DFT results

compound & space group & theory & result \\
\hline
triclinic AgCrF$_6$ & P$\bar{1}$ & r2SCAN+U+rVV10 & stiffness coefficient c$_{11}$ 81.4 GPa; stiffness coefficient c$_{12}$ 18.7 GPa; stiffness coefficient c$_{13}$ 36.7 GPa; stiffness coefficient c$_{22}$ 55.1 GPa; stiffness coefficient c$_{23}$ 29.1 GPa; stiffness coefficient c$_{33}$ 75.4 GPa \\
orthorhombic Zr$_2$Ni$_4$Al$_3$ & Cmce & r²SCAN & hyperbolic bandwidth 0.00 eV; average interband ε₂ between 800 and 2500 nm 44 \\
monoclinic La$_2$RuGe$_2$ & C2/m & r²SCAN & saturation magnetization 0.042 T; spin polarization at E$_F$ 16 % \\
tetragonal Mn$_2$TiSi & P4/mmm & r²SCAN & average interband ε₂ between 800 and 2500 nm 29 \\
hexagonal VIrGa & P$\bar{6}$2m & r²SCAN & density of states at the Fermi level with spin-orbit coupling 0.32 per eV per atom \\
monoclinic Cu$_2$(NO$_3$)$_4$·5H$_2$O & C2/c & r2SCAN+rVV10 shifted to the HSE06 gap & RI at 589 nm (vibration direction 65° from a) 1.46; b-axis refractive index at 589 nm 1.68; n(589 nm) at 21° from c 1.75 \\
rhombohedral RbGeAs & R3m & HSE06 & theoretical energy gap 0.69 eV \\
tetragonal Sc$_5$PtCu$_2$ & I4/mcm & r²SCAN & EFG V$_{zz}$ (Cu) 6.84 ×10²¹ V/m²; Cu-site field-gradient asymmetry parameter 0.82; magnitude of C$_Q$(Cu) 36.4 MHz; highest Cu NQR frequency 20.1 MHz \\
tetragonal CaPtAl$_5$ & P4/mmm & r²SCAN & imaginary part of the interband dielectric function at 3 eV 13; imaginary part of the interband dielectric function at 5 eV 8.2 \\
CuTeSCl & P21/c & r2SCAN+rVV10 & EFG V$_{zz}$ (S) -15.9 ×10²¹ V/m²; S-site field-gradient asymmetry parameter 0.80; magnitude of C$_Q$(S) 26.7 MHz; highest S NQR frequency 14.7 MHz; EFG V$_{zz}$ (Cl) -6.70 ×10²¹ V/m²; Cl-site field-gradient asymmetry parameter 0.76 \\
hexagonal Re$_6$CoPd & P$\bar{6}$m2 & r²SCAN & distance between nearest rhenium atoms 2.64 Å; d$_{NN}$(Re–Co) 2.70 Å; d$_{NN}$(Re–Pd) 2.72 Å \\
cubic MgGaBi & F$\bar{4}$3m & r2SCAN+rVV10 & volume per atom 26.3 Å3/atom \\
hexagonal Mg$_{14}$GaSb & P$\bar{6}$m2 & r²SCAN & Re(ε) at 633 nm -32; dielectric loss factor ε″ at 633 nm wavelength 20 \\
monoclinic C$_3$H$_5$N$_2$O$_4$PZn & P2$_1$/c & r2SCAN+rVV10 & ΔE$_f$ -0.92 eV per atom \\
tetragonal Mn$_2$Co$_2$IrPdAl$_2$ & P$\bar{4}$m2 & r²SCAN & absolute local spin moment on Mn including SOC 3.45 μB; absolute local spin moment on Co including SOC 1.32 μB; absolute local spin moment on Pd including SOC 0.23 μB; total spin mag. moment incl. SO coupling 9.25 μB per formula unit \\
orthorhombic ordered ZnSn$_{0.5}$Ge$_{0.5}$N$_2$ & Pmn2$_1$ & r²SCAN & EFG V$_{zz}$ (Ge) 1.25 ×10²¹ V/m²; Ge-site field-gradient asymmetry parameter 0.21; magnitude of C$_Q$(Ge) 5.90 MHz; highest Ge NQR frequency 0.980 MHz \\